Simulation summary

NaSbSeS [Cc, no. 9] by HSE → computed E$_{g}$^dir 1.73 eV, computed energy gap including spin-orbit interaction 1.62 eV
MgPo [P6$_{3}$mc, no. 186] by HSE → computed E$_{g}$^dir 1.90 eV